{"formula": "Mg4PdAg2Sn", "sg": "No. 12", "xc": "MGGAC", "N(E) within ~0.4 eV of E_F [states/eV per atom]": 0.261}
{"formula": "MgScAu4Al2", "sg": "No. 166", "xc": "DFT-LDA", "N(E) within ~0.4 eV of E_F [states/eV per atom]": 0.395}
{"formula": "Nb2TiSnS4Se4", "sg": "No. 12", "xc": "HSEsol", "N(E) within ~0.4 eV of E_F [states/eV per atom]": 0.294}
{"formula": "AuAg2In", "sg": "No. 139", "xc": "DFT (PBEsol)", "N(E) within ~0.4 eV of E_F [states/eV per atom]": 0.291}
{"formula": "Y2NiZn7", "sg": "No. 115", "case": "Ni_{Zn} (q = 0) defect (site 1 of 5), cell size N_atoms = 30", "xc": "HISS", "N(E) within ~0.4 eV of E_F [states/eV per atom]": 0.446}
{"formula": "NbCuIn2", "sg": "P4/mmm", "case": "neutral Cu-on-In antisite, 32-atom cell", "xc": "r2SCAN meta-GGA", "N(E) within ~0.4 eV of E_F [states/eV per atom]": 0.300}
{"formula": "strontium nickelate (SrNiO3)", "sg": "No. 166", "xc": "vdW-DF2", "N(E) within ~0.4 eV of E_F [states/eV per atom]": 1.112, "spin polarisation in the vicinity of the Fermi level [%]": -32.31, "largest atomic spin magnetic moment [μ_B]": 0.346}
{"formula": "ScCu2O4", "sg": "I41/a", "xc": "r2SCAN meta-GGA", "N(E) within ~0.4 eV of E_F [states/eV per atom]": 0.254, "spin polarisation in the vicinity of the Fermi level [%]": 89.49, "largest atomic spin magnetic moment [μ_B]": 0.340}
{"formula": "Pt5Cu6Zn", "sg": "No. 71", "xc": "r2SCAN meta-GGA", "remark": "doubtful: the average over energy may be far from the value at the Fermi level itself, and can even change the other way", "N(E) within ~0.4 eV of E_F [states/eV per atom]": 0.565}
{"formula": "ScPt2Zn", "sg": "No. 123", "case": "Zn_{Pt} (q = 0) defect, cell size N_atoms = 32", "xc": "v2-sregTM", "N(E) within ~0.4 eV of E_F [states/eV per atom]": 0.302}
{"formula": "AuSnBi", "sg": "No. 156", "case": "Al_{Sn} defect, 1-in-9 replacement", "xc": "DFT (PBEsol)", "N(E) within ~0.4 eV of E_F [states/eV per atom]": 0.515}
{"formula": "Zr6AuGa", "sg": "No. 200", "case": "V_{Ga} (q = 0) defect, cell size N_atoms = 32", "xc": "DFT (PBEsol)", "N(E) within ~0.4 eV of E_F [states/eV per atom]": 1.007}
{"formula": "ordered W0.8Mo0.2GeSi", "sg": "No. 8", "case": "V_{Si} (q = 0) defect (site 3 of 5), cell size N_atoms = 30", "xc": "DFT (PBEsol)", "N(E) within ~0.4 eV of E_F [states/eV per atom]": 0.338}
{"formula": "Ni3Cu3S8", "sg": "No. 166", "xc": "HSE06 hybrid DFT", "N(E) within ~0.4 eV of E_F [states/eV per atom]": 0.472}
{"formula": "LaRhSn3", "sg": "No. 107", "xc": "r2SCAN meta-GGA", "N(E) within ~0.4 eV of E_F [states/eV per atom]": 0.351}
{"formula": "AgPb4", "sg": "No. 68", "xc": "OFR2", "N(E) within ~0.4 eV of E_F [states/eV per atom]": 0.484}
{"formula": "Mn3TeO8", "sg": "P2", "case": "neutral O vacancy (site 4 of 4), 24-atom cell", "xc": "DFT (PBEsol)", "N(E) within ~0.4 eV of E_F [states/eV per atom]": 0.294, "spin polarisation in the vicinity of the Fermi level [%]": 24.87, "total spin moment per cell [μ_B]": 20, "largest atomic spin magnetic moment [μ_B]": 3.278}
{"formula": "MgIrO4", "sg": "No. 30", "case": "S_{O} defect (next to 2 Ir and 1 Mg), 1-in-16 replacement", "xc": "DFT (PBEsol)", "N(E) within ~0.4 eV of E_F [states/eV per atom]": 0.645}
{"formula": "InSb3SeTe5", "sg": "No. 160", "case": "Ga_{In} defect, 1-in-4 replacement", "xc": "rVV10", "N(E) within ~0.4 eV of E_F [states/eV per atom]": 0.252}
{"formula": "Sr2Ag3Zn", "sg": "Fmmm", "case": "Ga substituting for Zn, 1 in 6", "xc": "r2SCAN meta-GGA", "N(E) within ~0.4 eV of E_F [states/eV per atom]": 0.513}
{"formula": "Ca2RhPt3Sn4", "sg": "No. 115", "case": "Rh_{Pt} (q = 0) defect (4-fold site), cell size N_atoms = 30", "xc": "HSEsol", "N(E) within ~0.4 eV of E_F [states/eV per atom]": 0.326}
{"formula": "Mg5Pd6Sn", "sg": "P2/m", "case": "Au substituting for Pd (next to 7 Mg, 6 Pd and 1 Sn), 1 in 12", "xc": "DFT (PBEsol)", "N(E) within ~0.4 eV of E_F [states/eV per atom]": 0.372}
{"formula": "tetragonal SrNbO3", "xc": "r2SCAN meta-GGA", "N(E) within ~0.4 eV of E_F [states/eV per atom]": 0.254}
{"formula": "Zr3TiVGe3", "sg": "P-31m", "xc": "HSE06 hybrid DFT", "N(E) within ~0.4 eV of E_F [states/eV per atom]": 0.368}